crystal & system & method & remark & change in transition-state energy from the clean surface, with both energies relative to the gas [eV] \\
\hline
the reaction Ti(CH3CH(CH3)O)4* + H* → Ti(CH3CH(CH3)O)3* + CH3CH(CH3)OH* on Si-terminated C54-TiSi2(111) precovered with 13.2 H per nm² & 1.82 nm² cell & r2SCAN+rVV10//rev-vdW-DF2 & the same calculation in rev-vdW-DF2 missed its lab check on clean surfaces' barriers; the layer has a lower arrangement that the search missed; the surface itself rearranges; the layer rearranges into a higher form than its reference, and a lower one may exist; the search may have missed a lower arrangement of the layer; may include a further rebuilding of the surface; the clean surface's value is doubtful; the barrier may be too low, as DFT didn't follow the whole path; the clean surface's cell may differ in width; it binds differently on the clean surface & 0.22 \\
elementary step SiHCl$_{3}$* → SiHCl$_{2}$* + Cl* on CoSi(100) (Co/Si termination) precovered with 1.9 cyclopentadienyl (Cp) per nm² & surface cell area 1.56 nm² & RPBE//rev-vdW-DF2 & DFT didn't follow the whole path; it binds differently on the clean surface; the clean surface's cell may differ in width & 0.66 \\
reaction CH3OH* → CH3* + OH* on Rh(111) precovered with 2.5 Me-amd per nm² & 1.57 nm² cell, Me-amd: N,N'-dimethylacetamidinate & rev-vdW-DF2 & this method missed its lab check on clean surfaces' barriers; the barrier may be too high, as the path starts above the reactants' lowest state; it binds differently on the clean surface; the clean surface's cell may differ in width & 0.02 \\
the reaction Si3H8* → SiH3SiHSiH3* + H* on Si-terminated NiSi2(111) precovered with 15.6 Ni per nm² & 1.15 nm² cell & optB88-vdW//rev-vdW-DF2 & the same calculation in rev-vdW-DF2 missed its lab check on clean surfaces' barriers; the barrier may be far too high, as the path may not begin at the reactant's lowest pose; it binds differently on the clean surface; the top lies below the separated reactants or products & -2.36 \\
H elimination from adsorbed SiH$_{2}$I$_{2}$ to adsorbed SiHI$_{2}$ on Si-terminated IrSi(011) (lattice axes b < a < c) carrying 7.6 preadsorbed Si/nm² & surface cell area 1.57 nm² & r2SCAN+rVV10//rev-vdW-DF2 & the same calculation in rev-vdW-DF2 missed its lab check on clean surfaces' barriers; it binds differently on the clean surface & 0.37 \\
reaction Ru(cymene)(tmm)* → Ru(CH2C(CH)CH2)(cymene)* + H* on Ru(0001) precovered with 1.9 tmm per nm² & 1.59 nm² cell, cymene: p-cymene, tmm: trimethylenemethane & RPBE//rev-vdW-DF2 & the barrier may be too low, as DFT didn't follow the whole path; the clean surface's value is doubtful; it binds differently on the clean surface & 1.48 \\
the reaction Rh(PF3)* → Rh* + PF3* on Si-terminated MnP-type RhSi(011) (axes b < a < c) precovered with 15.2 Si per nm² & 1.58 nm² cell & rev-vdW-DF2 & this method missed its lab check on clean surfaces' barriers; the surface itself rearranges; only an estimate, as no saddle converged; it binds differently on the clean surface & -1.05 \\
reaction Mo(PhMe)2* + O* → Mo(cyclo[C(CH2)CHCHCHCHCH])(PhMe)* + OH* on Mo(110) precovered with 9.1 O per nm² & surface cell area 1.75 nm² & optB88-vdW//rev-vdW-DF2 & the same calculation in rev-vdW-DF2 missed its lab check on clean surfaces' barriers; the barrier may be too high, as the path starts above the reactants' lowest state; it binds differently on the clean surface; the clean surface's cell may differ in width & 1.35 \\
reaction RuCl4* + Si* → RuCl3* + SiCl* on Ru/Si-terminated CsCl-type RuSi(110) precovered with 14.4 Si per nm² & surface cell area 0.97 nm² & optB88-vdW//rev-vdW-DF2 & the same calculation in rev-vdW-DF2 missed its lab check on clean surfaces' barriers; the surface itself rearranges; only an estimate, as no saddle converged; it binds differently on the clean surface & 2.53 \\
AlCl3* → AlCl2* + Cl* step on Al/Ni-terminated NiAl(110) carrying 3.0 preadsorbed N,N'-dimethylacetamidinate (Me-amd) ligands per nm² & 1.64 nm² cell, Me-amd: N,N'-dimethylacetamidinate & rev-vdW-DF2 & this method missed its lab check on clean surfaces' barriers; the clean surface's cell may differ in width & 0.60 \\
the reaction Ir(EtCp)(chd)* → Ir(chd)* + (EtCp)* on Ir(111) precovered with 7.4 O per nm² & 1.61 nm² cell, chd: 1,3-cyclohexadiene & RPBE//rev-vdW-DF2 & only an estimate, as no saddle converged; it binds differently on the clean surface; the clean surface's value is doubtful & 0.30 \\
Co(CO)$_{3}$(NO)_ad → Co(CO)$_{3}$_ad + NO_ad on Cl-precovered CoSi$_{2}$(111) (Si-term., 8.1 Cl_ad/nm²) & surface cell area 1.12 nm² & RPBE//rev-vdW-DF2 & the surface itself rearranges; the clean surface's value is doubtful; only an estimate, as no saddle converged & 1.97 \\